DFT results

- InGaZnO<sub>4</sub> in a low-density amorphous state at 5.53 g/cm³, O atom (bonded to 2 Ga and 1 Zn; 3.30 Å from the defect) at an O vacancy (charge 0; the missing O was bonded to 1 In, 2 Ga and 1 Zn; nearest metals Ga at 1.7 Å, Zn at 1.8 Å, In at 2.4 Å, Ga at 2.5 Å and Ga at 3.4 Å): r2SCAN (remark: not checked against measurements; a learned potential made the glass; with the core hole its sign may differ) ΔE<sub>B</sub>(O 1s, initial state) with respect to the pristine-film O average 0.14 eV, initial-state ΔBE(O 1s) vs. the same atom without the defect 0.05 eV